Compound & Space group & Case & Functional & Remark & Result \\
\hline
Sr6LiMgIn4 & C2/m & - & PBEsol & - & N(E) within ~0.4 eV of EF 0.714 states/eV per atom \\
Ta3NbCo8Ga4 & Pm-3m & no spin & MS-B86bl & - & N(E) within ~0.4 eV of EF 1.065 states/eV per atom \\
Ag4InGa & Cmcm & -1% biaxial strain in the (100) plane & HSE06 & - & N(E) within ~0.4 eV of EF 0.195 states/eV per atom; strain energy per atom 1.895 meV per atom; mean in-plane stress (negative in compression) -1.693 GPa \\
Ta2Hf3CrN6 & C2/m & on the lattice of Ta2W3CrN6 & PBEsol & - & N(E) within ~0.4 eV of EF 0.374 states/eV per atom \\
Ir6SnGe & P4/nbm & - & r2SCAN & - & N(E) within ~0.4 eV of EF 0.620 states/eV per atom; ΔE relative to the I-42m configuration -7.596 meV per atom \\
Ca3Cu3Ga6Sn2Si & C2 & at 3 GPa & mBEEF & - & N(E) within ~0.4 eV of EF 0.225 states/eV per atom \\
YNi4B & P6/mmm & at 5 GPa & r2SCAN+rVV10 & - & N(E) within ~0.4 eV of EF 0.539 states/eV per atom \\
Zr3TaSb2As2 & P-6m2 & - & LDA & - & N(E) within ~0.4 eV of EF 0.416 states/eV per atom \\
Au5Co & Cmmm & spins alternating (001) planes & PBEsol & - & N(E) within ~0.4 eV of EF 0.868 states/eV per atom; maximum site-projected spin moment 1.778 μB; ΔE vs. the FM-initialized calculation -7.78 meV per Co atom \\
MnAl12 & Im-3 & +1.5% biaxial strain in the (001) plane & rMS-RPBEl & - & N(E) within ~0.4 eV of EF 0.295 states/eV per atom; strain energy per atom 4.378 meV per atom; mean in-plane stress (negative in compression) 2.880 GPa \\
Ti3ZrBi2P2 & P-6m2 & at 5 GPa & HSE12s+SOC & - & N(E) within ~0.4 eV of EF 0.340 states/eV per atom \\
HfZr3Se6Te2 & P3m1 & at 4.5 GPa & r2SCAN & - & N(E) within ~0.4 eV of EF 0.200 states/eV per atom \\
Ti3Co3RuAl & C222_1 & - & EV93 & - & N(E) within ~0.4 eV of EF 0.570 states/eV per atom; spin polarisation in the vicinity of the Fermi level 56.02 %; maximum site-projected spin moment 0.982 μB \\
Ti2Ta2CoAl7 & Imm2 & - & MS0 & - & N(E) within ~0.4 eV of EF 0.472 states/eV per atom; spin polarisation in the vicinity of the Fermi level -5.75 %; maximum site-projected spin moment 1.571 μB \\
SnSiCo6Ge4 & P6/mmm & - & mBEEF & doubtful & N(E) within ~0.4 eV of EF 0.363 states/eV per atom \\
SrMg2Ir4Si4 & I-42m & at 5 GPa & r2SCAN & - & N(E) within ~0.4 eV of EF 0.357 states/eV per atom \\
Mo2CoPtAl8 & R3 & -4.5% biaxial strain in the (10-10) plane, other dimensions held & r2SCAN & - & N(E) within ~0.4 eV of EF 0.300 states/eV per atom; mean in-plane stress (negative in compression) -21.01 GPa \\
Ti4InAs3 & P6_3/mmc & - & AM05 & - & N(E) within ~0.4 eV of EF 0.657 states/eV per atom \\
Pt5Ga3 & Pbam & -1% uniaxial strain along [001] & rMS-RPBEl & - & N(E) within ~0.4 eV of EF 0.289 states/eV per atom \\
Ti3IrCo2 & P-3m1 & +3% uniaxial strain along [1-100], other dimensions held & PBEsol & - & N(E) within ~0.4 eV of EF 1.006 states/eV per atom; spin polarisation in the vicinity of the Fermi level 11.62 %; maximum site-projected spin moment 1.194 μB; strain energy per atom 9.763 meV per atom; uniaxial stress (tension positive) 8.193 GPa \\
Ta3Co4Ge4 & Immm & - & r2SCAN & - & N(E) within ~0.4 eV of EF 0.532 states/eV per atom \\
Ti4PtNiAl6 & Imm2 & +1% biaxial strain in the (001) plane & PBEsol & - & N(E) within ~0.4 eV of EF 0.720 states/eV per atom; strain energy per atom 2.141 meV per atom; mean in-plane stress (negative in compression) 2.142 GPa \\
MnSnGe & I4mm & spins up-up-down-down & r2SCAN & - & N(E) within ~0.4 eV of EF 0.550 states/eV per atom; maximum site-projected spin moment 3.097 μB \\
ZrCo5NiGe6 & Cmm2 & +2% biaxial strain in the (010) plane, other dimensions held & PBEsol & - & N(E) within ~0.4 eV of EF 0.775 states/eV per atom; spin polarisation in the vicinity of the Fermi level 1.17 %; maximum site-projected spin moment 0.110 μB; mean in-plane stress (negative in compression) 8.684 GPa \\